Formula	System	Theory	Remark	Result
H diffusion into the Si-terminated C54-TiSi2(111) surface	axes a < b < c, the most weakly bound atom of an adsorbed layer of 10.3 H atoms/nm² (7 per cell), with the others left on the surface, from its most stable site on the surface to that up to 2.15 Å deep, no tunneling	BEEF-vdW + harmonic transition-state theory on rescaled rev-vdW-DF2 geometries and vibrations	not checked against measurements; the clean surface is partly reconstructed; the shallow and deep sites lie at nearly one depth; the layer reconstructs the surface, and other reconstructions may be lower	log10 of the rate constant in s⁻¹ (200 °C) 0.9; log10 of the rate constant in s⁻¹ (300 °C) 3.1; log10 of the rate constant in s⁻¹ (400 °C) 4.6
hydrogenated amorphous silicon carbonitride (SiCN:H) with 39% H (modelled as Si36N22C28H54)	reaction Si-H + H2O → Si-OH + H2 of one molecule with one Si-H bond, at one 1.5 Å bond picked as typical, with the attacked Si bonded to 1 H, 1 N and 2 C, and the leaving H to 1 Si	transition-state theory on r2SCAN+rVV10	not checked against measurements; the glass is a bond-switching model; may be several orders of magnitude too high; no tunnelling or back reaction	log10 of the rate constant in s⁻¹ (once the molecule is beside the bond, 25 °C) -19.6; log10 of the rate per bond in s⁻¹ (in equilibrium with the gas at 1 bar, 25 °C) -19.7
outward N diffusion at Ru(0001)	N adlayer at 5.2 at./nm² (3 at./cell), only the most weakly held atom starting below the surface, from its energetically preferred site within a depth of 2.15 Å to its preferred surface site	BEEF-vdW + harmonic transition-state theory on rescaled rev-vdW-DF2 geometries and vibrations	not checked against measurements	log10 of the rate constant in s⁻¹ (200 °C) 3.9; log10 of the rate constant in s⁻¹ (300 °C) 5.5; log10 of the rate constant in s⁻¹ (400 °C) 6.7
a-C:H with 36 at.% H (modeled as C96H54)	reaction C=C + HF → C(F)-CH of one molecule with one C=C bond, at one 1.34 Å bond picked for a low transition state, with the attacked C bonded to 3 C, and the double bond's other C to 1 H and 2 C at angles of 116° and 128° to the bond	transition-state theory on r2SCAN+rVV10	not checked against measurements; the glass is a bond-switching model; may be several orders of magnitude too high; no tunnelling or back reaction	log10 of the rate constant in s⁻¹ (once the molecule is beside the bond, 25 °C) -2.1; log10 of the rate per bond in s⁻¹ (in equilibrium with the gas at 1 bar, 25 °C) -2.5
organosilicate glass (SiCOH) with one methyl group to each Si (modelled as Si22C22O33H66)	reaction Si-O + HCl → Si-Cl + H-O of one molecule with one Si-O bond, at one 1.63 Å bond picked as typical, with the attacked Si bonded to 3 O and 1 C, and the leaving O to 2 Si at an angle of 133° to the bond	transition-state theory on r2SCAN+rVV10	not checked against measurements; the glass is a bond-switching model; may be several orders of magnitude too high; rough, as the saddle's unstable mode wasn't resolved; no tunnelling or back reaction	log10 of the rate constant in s⁻¹ (once the molecule is beside the bond, 25 °C) -10.1; log10 of the rate per bond in s⁻¹ (in equilibrium with the gas at 1 bar, 25 °C) -17.1
a-Al2O3	reaction Al-O + H2S → Al-SH + H-O of one molecule with one Al-O bond, single reaction site picked for a low TS: breaking bond 1.77 Å, first shell of attacked Al 4 O, first shell of leaving O 3 Al, angles to the bond at leaving atom 91° and 138°	transition-state theory on r2SCAN+rVV10	not checked against measurements; a learned potential made the glass; other bonds change too; the search is unsure in glasses with a metal; the attacked bond doesn't fully break; no tunnelling or back reaction	log10 of the rate constant in s⁻¹ (once the molecule is beside the bond, 400 °C) 10.9; log10 of the rate per bond in s⁻¹ (in equilibrium with the gas at 1 bar, 400 °C) -2.1; log10 of the rate constant in s⁻¹ (once the molecule is beside the bond, 900 °C) 11.9; log10 of the rate per bond in s⁻¹ (in equilibrium with the gas at 1 bar, 900 °C) 0.9
SiOₓ (amorphous, x = 1.5, cell formula Si44O66)	reaction Si-Si + H2O → Si-OH + H-Si of one molecule with one Si-Si bond, at one 2.42 Å bond picked for a low transition state and for a low product, with the attacked Si bonded to 2 O and 2 Si, and the leaving Si to 2 O and 2 Si at angles of 102°, 111° and 117° to the bond	transition-state theory on r2SCAN+rVV10	not checked against measurements; the glass is a bond-switching model; may be several orders of magnitude too high; no tunnelling or back reaction	log10 of the rate constant in s⁻¹ (once the molecule is beside the bond, 25 °C) -7.9; log10 of the rate per bond in s⁻¹ (in equilibrium with the gas at 1 bar, 25 °C) -10.4
gas-phase reaction CH3CH(CH3)NC(CH3)NC(CH3)CH3 → CH3C(CH3)NC(CH3)NH + CH3CHCH2	-	transition-state theory on ωB97M(2)//PBE0-D3(BJ) with Lindemann falloff	the same calculation in ωB97M-V missed its lab check on main-group rates	log10 of the rate constant in s⁻¹ (300 °C, in 100 Pa of N2) -12.8
organosilicate glass (SiCOH) with one methyl group to three Si (modelled as Si30C10O55H30)	reaction Si-CH3 + H2 → Si-H + CH4 of one molecule with one Si-CH3 bond, at one 1.83 Å bond picked for a low transition state, with the attacked Si bonded to 3 O and 1 C, and the leaving C to 3 H and 1 Si at angles of 107°, 112° and 113° to the bond	transition-state theory on r2SCAN+rVV10	not checked against measurements; the glass is a bond-switching model; other bonds change too; may be several orders of magnitude too high; no tunnelling or back reaction	log10 of the rate constant in s⁻¹ (once the molecule is beside the bond, 25 °C) -41.0; log10 of the rate per bond in s⁻¹ (in equilibrium with the gas at 1 bar, 25 °C) -42.3
F migration toward the Al/Ir-terminated (110) face of IrAl from just beneath it	F areal density 2.0 nm⁻², from the energetically preferred site 2.15–4.3 Å below the surface to that in the top 2.15 Å	RPBE + harmonic transition-state theory on rescaled rev-vdW-DF2 geometries and vibrations	not checked against measurements; almost no barrier, so only a formal rate	log10 of the rate constant in s⁻¹ (200 °C) 12.6; log10 of the rate constant in s⁻¹ (300 °C) 12.7; log10 of the rate constant in s⁻¹ (400 °C) 12.7
C diffusion into the Al-terminated RuAl(100) surface	1.4 C nm⁻², initial state: lowest-energy site ≤ 2.15 Å deep, final state: lowest-energy site 2.15–4.3 Å deep	r2SCAN+rVV10 + harmonic transition-state theory on rescaled rev-vdW-DF2 geometries and vibrations	not checked against measurements	log10 of the rate constant in s⁻¹ (200 °C) -2.9; log10 of the rate constant in s⁻¹ (300 °C) -0.1; log10 of the rate constant in s⁻¹ (400 °C) 1.9
borosilicate glass with an atomic ratio B:Si = 4:15 (modeled as Si30B8O72)	reaction Si-O + H2O → Si-OH + H-O of one molecule with one Si-O bond, site selected as typical, Si–O distance 1.63 Å, first shell of 4 O for the attacked Si and 2 Si for the leaving O, Si–O–Si = 140°	transition-state theory on r2SCAN+rVV10	not checked against measurements; the glass is a bond-switching model; may be several orders of magnitude too high; no tunnelling or back reaction	log10 of the rate constant in s⁻¹ (once the molecule is beside the bond, 25 °C) -17.4; log10 of the rate per bond in s⁻¹ (in equilibrium with the gas at 1 bar, 25 °C) -17.4
organosilicate glass (SiCOH) with two methyl groups to three Si (modelled as Si27C18O45H54)	reaction Si-CH3 + H2S → Si-SH + CH4 of one molecule with one Si-CH3 bond, at one 1.83 Å bond picked for a low transition state, with the attacked Si bonded to 3 O and 1 C, and the leaving C to 3 H and 1 Si at angles of 111°, 111° and 111° to the bond	transition-state theory on r2SCAN+rVV10	not checked against measurements; the glass is a bond-switching model; may be several orders of magnitude too high; no tunnelling or back reaction	log10 of the rate constant in s⁻¹ (once the molecule is beside the bond, 25 °C) -24.0; log10 of the rate per bond in s⁻¹ (in equilibrium with the gas at 1 bar, 25 °C) -29.1
amorphous silicon oxycarbide with 9% C and no H (modelled as Si42C10O64)	reaction Si-O + NH3 → Si-NH2 + H-O of one molecule with one Si-O bond, at one 1.61 Å bond picked as typical, with the attacked Si bonded to 4 O, and the leaving O to 2 Si at an angle of 129° to the bond	transition-state theory on r2SCAN+rVV10	not checked against measurements; the glass is a bond-switching model; may be several orders of magnitude too high; the attacked bond doesn't fully break; no tunnelling or back reaction	log10 of the rate constant in s⁻¹ (once the molecule is beside the bond, 25 °C) -24.1; log10 of the rate per bond in s⁻¹ (in equilibrium with the gas at 1 bar, 25 °C) -24.2
inward H diffusion at Mo(110)	the most weakly bound atom of an adsorbed layer of 14.3 H atoms/nm² (8 per cell), with the others left on the surface, from its most stable site up to 2.15 Å deep to that 2.15 to 4.3 Å deep, no tunneling	BEEF-vdW + harmonic transition-state theory on rescaled rev-vdW-DF2 geometries and vibrations	not checked against measurements	log10 of the rate constant in s⁻¹ (200 °C) 8.8; log10 of the rate constant in s⁻¹ (300 °C) 9.6; log10 of the rate constant in s⁻¹ (400 °C) 10.1
inward B diffusion at Rh(111)	1.8 B nm⁻², initial state: lowest-energy site ≤ 2.15 Å deep, final state: lowest-energy site 2.15–4.3 Å deep	rev-vdW-DF2 + harmonic transition-state theory	not checked against measurements	log10 of the rate constant in s⁻¹ (200 °C) -18.5; log10 of the rate constant in s⁻¹ (300 °C) -13.0; log10 of the rate constant in s⁻¹ (400 °C) -9.2
gas-phase reaction Al(CH3)F2 → AlF + CH3F	-	transition-state theory on ωB97M-V//PBE0-D3(BJ) with Lindemann falloff	this method missed its lab check on main-group rates; the program warned about an electronic state	log10 of the rate constant in s⁻¹ (300 °C, in 100 Pa of N2) -25.9
inward H diffusion at Nb(110)	without tunnelling corrections, from the most favourable surface site to the most favourable site in the first 2.15 Å below the surface, 1.6 H atoms/nm²	RPBE + harmonic transition-state theory on rescaled rev-vdW-DF2 geometries and vibrations	-	log10 of the rate constant in s⁻¹ (200 °C) 3.2; log10 of the rate constant in s⁻¹ (300 °C) 4.9; log10 of the rate constant in s⁻¹ (400 °C) 6.1
gas-phase reaction AlH2(iPr-amd) → AlH(CH3CH(CH3)NC(CH2)NCH(CH3)CH3) + H2	iPr-amd: N,N'-diisopropylacetamidinate	transition-state theory on ωB97M(2)//PBE0-D3(BJ) with Lindemann falloff	the same calculation in ωB97M-V missed its lab check on main-group rates	log10 of the rate constant in s⁻¹ (300 °C, in 100 Pa of N2) -8.4
inward migration of H at the Si-terminated t-MoSi2(112) surface	the most weakly bound atom of an adsorbed layer of 9.7 H atoms/nm² (8 per cell), with the others left on the surface, from its most stable site on the surface to that up to 2.15 Å deep, no tunneling	BEEF-vdW + harmonic transition-state theory on rescaled rev-vdW-DF2 geometries and vibrations	not checked against measurements	log10 of the rate constant in s⁻¹ (200 °C) -3.2; log10 of the rate constant in s⁻¹ (300 °C) -0.4; log10 of the rate constant in s⁻¹ (400 °C) 1.6
a-La2Si2O7	reaction La-O + H2O → La-OH + H-O of one molecule with one La-O bond, single reaction site picked for a low TS: breaking bond 2.16 Å, first shell of attacked La 6 O, first shell of leaving O 3 La, angles to the bond at leaving atom 127° and 138°	transition-state theory on r2SCAN+rVV10	not checked against measurements; a learned potential made the glass; other bonds change too; may be several orders of magnitude too high; the search is unsure in glasses with a metal; the attacked bond doesn't fully break; a higher saddle may lie on the way; no tunnelling or back reaction	log10 of the rate constant in s⁻¹ (once the molecule is beside the bond, 25 °C) 4.5; log10 of the rate per bond in s⁻¹ (in equilibrium with the gas at 1 bar, 25 °C) 4.5
gas-phase reaction AlH(CH3)F → AlF + CH4	-	transition-state theory on PBE0-D3(BJ) with Lindemann falloff	the same calculation in ωB97M-V missed its lab check on main-group rates	log10 of the rate constant in s⁻¹ (300 °C, in 100 Pa of N2) -16.0
inward H diffusion at Cu(100)	H areal density 1.7 nm⁻², initial state: most stable subsurface site ≤ 2.15 Å deep, final state: most stable site 2.15–4.3 Å deep, no tunneling	BEEF-vdW + harmonic transition-state theory on rescaled rev-vdW-DF2 geometries and vibrations	-	log10 of the rate constant in s⁻¹ (200 °C) 10.2; log10 of the rate constant in s⁻¹ (300 °C) 10.7; log10 of the rate constant in s⁻¹ (400 °C) 11.0
F migration toward the Al/Ni-terminated (110) face of NiAl from just beneath it	F areal density 1.4 nm⁻², from the energetically preferred site 2.15–4.3 Å below the surface to that in the top 2.15 Å	RPBE + harmonic transition-state theory on rescaled rev-vdW-DF2 geometries and vibrations	not checked against measurements	log10 of the rate constant in s⁻¹ (200 °C) 10.5; log10 of the rate constant in s⁻¹ (300 °C) 10.9; log10 of the rate constant in s⁻¹ (400 °C) 11.2